Calculated properties

compound; symmetry; functional; remark; E − E(P3m1 ordering) [meV per atom]
Ti3VC2P2; P-3m1, No. 164; TM; doubtful: it includes the strain energy of another functional's geometry; -0.236